Calculations on TlSbF6 (space group R-3) with LDA yield an electron effective mass m* of 1.14 m0. Calculations on K3TaS2Se2 (space group Fmm2) with r²SCAN yield an electron effective mass m* of 1.15 m0. Calculations on LaBiO2I2 (space group P4mm) with r²SCAN yield an electron effective mass m* of 0.27 m0. Calculations on Cd4Al2AsPN8 (space group Pm) with mBEEF yield an electron effective mass m* of 0.24 m0. Calculations on Ga4PAs2Sb (space group Amm2) with HSE yield an electron effective mass m* of 0.07 m0. With BLYP+D3, we obtain for InAl4N5 (space group Imm2) an electron effective mass m* of 0.32 m0. Calculations on Na3ScP2O8 (space group C2/m) with GGA-PBEsol (remark: doubtful) yield an electron effective mass m* of 2.78 m0. With r²SCAN+D3(BJ)+SOC, we obtain for Rb2Ga2SeTe3 (space group C2) an electron effective mass m* of 0.35 m0.